First-principles data

## rhombohedral K<sub>5</sub>F<sub>4</sub>Cl in #166
r²SCAN results
calculated largest E<sub>g</sub> near the Fermi energy: 5.232 eV
calculated gap between the highest occupied and lowest unoccupied levels: 5.232 eV

## tetragonal LaCuNiGe<sub>2</sub> in #129
PBEsol results
remark: without LO-TO splitting
highest optical phonon frequency at Γ: 256 cm⁻¹

## cubic ordered Sc<sub>2</sub>Cd<sub>0.5</sub>Zn<sub>0.5</sub>O<sub>4</sub> in #216, neutral Zn-on-Sc antisite (Zn<sub>Sc</sub>), 28-atom supercell, referenced to the pure elements
LDA results
remark: doubtful: it includes the strain energy of another functional's geometry
ΔE<sub>f</sub>: 7.54 eV

## Zn3Si3WO12 in R3, Ga substituting for Si, 1 in 6
DD-PBE0 results
calculated largest E<sub>g</sub> near the Fermi energy: 4.724 eV
calculated gap between the highest occupied and lowest unoccupied levels: 4.724 eV
net spin magnetisation per cell: 1 μ_B
largest single-site spin moment (m<sub>max</sub>): 0.653 μ_B